Calculated properties

1. InF3 (space group R-3c), (01-12) surface, terminated by a half layer of F over F and In, from the bulk band edges: r2SCAN ionisation energy 11.44 eV
2. Zn4TeSe3 (space group R3m), selenium-site fluorine, Wyckoff 3a (0, 0, 0.56), at the chemical potential limit that most favors the defect: r2SCAN+rVV10 with HSE06 band edges E_form (E_F at midgap) 1.62 eV
3. LiPrO2 (space group P21/c), (001) surface, ending in O over LiPrO, from the bulk band edges: r2SCAN (remark: 4f levels left out) ionisation energy 5.37 eV
4. Sr3Al3Ge2SbO14 (space group P321), hydrogen interstitial, growth conditions giving the lowest defect formation energy: r2SCAN with HSE06 band edges formation energy in the +1 charge state with the Fermi level at the valence band maximum -2.04 eV, formation energy in the -1 charge state with the Fermi level at the valence band maximum 6.01 eV